According to optPBE-vdW, La3SeO3 in R-3 has a computed band gap E_g of 0.19 eV.

At the MS0 level, In4Al2P3Sb2As in R3 shows a computed band gap E_g of 0.24 eV.

According to HSE, TaRhNiCu (100) in I-4m2 (film thickness 7.6 Å) has a computed band gap E_g of 0.00 eV.

At the optB88-vdW level, PdZn3 (100) in I4/mmm (film thickness 7.4 Å) shows a computed band gap E_g of 0.00 eV.

According to HSE12s, TaW5 (100) in C2/m (film thickness 14.3 Å) has a computed band gap E_g of 0.00 eV.

At the LDA level, a (10-10) film of CrIr5 (about 12 Å thick ({11-20} on the underlying hexagonal axes), with Rh for the outermost Ir) shows a computed band gap E_g of 0.00 eV.

According to HISS, CaAgF3 (11-20) in R3c (film thickness 11.9 Å) has a computed band gap E_g of 5.04 eV.

According to GW (G₀W₀@r2SCAN), IrSbS in Pca21 has a computed band gap E_g of 1.51 eV.

At the HSE level, MgLa2ZrO6 (010) in P21/c (film thickness 5.8 Å) shows a computed band gap E_g of 4.39 eV.

At the rVV10 level, an ultrathin sheet of NbTi2Sn2S10 in C2/m (1 ML) shows a computed band gap E_g of 0.00 eV.

According to GGA-PBEsol, KFeMo2O8 (10-10) in P-3m1 (film thickness 4.9 Å) has a computed band gap E_g of 0.00 eV.

At the r2SCAN+D3(BJ)-ATM level, La3BiSe2 (10-10) in P-3m1 (film thickness 7.6 Å) (remark: doubtful: the gap is so narrow that the bands may be crossed or inverted) shows a computed band gap E_g of 0.03 eV.

At the LDA level, BaAg2O2 in I41/amd shows a computed band gap E_g of 1.73 eV.

According to HLE16, RbKSe5 in Cm has a computed band gap E_g of 1.37 eV.

According to r²SCAN, CdMg2S2Se in Cm has a computed band gap E_g of 2.12 eV.

Experimentally, bulk TiSi2 (C49, Cmcm) has a band gap of 0 eV (metallic, no gap). According to HSE, C49-titanium disilicide (110) (film thickness 10.2 Å) has a computed band gap E_g of 0.00 eV.

According to r²SCAN, the (11-20) surface of BeCd2ZnS4 in R3m (7.7 Å film) has a computed band gap E_g of 2.55 eV.

According to HSE, SrCa3Zn2 (101) in P4/mmm (film thickness 14.3 Å) has a computed band gap E_g of 0.00 eV.

At the r²SCAN level, the (001) surface of Sc4ZrN4 in I4/m (8.9 Å film) shows a computed band gap E_g of 0.00 eV.

In the lab, bulk Gd2O3 (Ia-3) shows a band gap of 5.2 eV. At the HISS level, hexagonal gadolinium sesquioxide (11-20) in P-3m1 (film thickness 5.6 Å) shows a computed band gap E_g of 3.62 eV.

According to HSE03, ScSH in P-6m2 has a computed band gap E_g of 1.53 eV.

At the HSE level, Y4CuIn in P21/m shows a computed band gap E_g of 0.00 eV.

At the HSE level, the (100) surface of Fr2NbSeBr5 in I4mm (11.3 Å film) shows a computed band gap E_g of 2.40 eV.

At the GGA-PBEsol level, BeCd3Se4 in P-43m shows a computed band gap E_g of 1.11 eV.

According to HSE, the (0001) surface of Au7Ag2 in P-31m (14.2 Å film) has a computed band gap E_g of 0.00 eV.

According to DSH, Ag2AuVTe4 in P-42m has a computed band gap E_g of 1.16 eV.

According to HISS, EuCu2Ga2 in P4/nmm has a computed band gap E_g of 0.00 eV.

At the HSE level, Pd2Au2Cu (110) in C2/m (film thickness 14.1 Å) shows a computed band gap E_g of 0.00 eV.

According to HISS, HfZrAs2S2 (100) in Imm2 (film thickness 5.3 Å) has a computed band gap E_g of 0.00 eV.

According to HSE, scandium monosilicate in I41/amd has a computed band gap E_g of 4.52 eV.

At the HSEsol level, VPd11 (010) in Cmmm (film thickness 17.4 Å) shows a computed band gap E_g of 0.00 eV.

According to r2SCAN+SOC, Ca3Pt4Si2 in C2/m has a computed band gap E_g of 0.00 eV.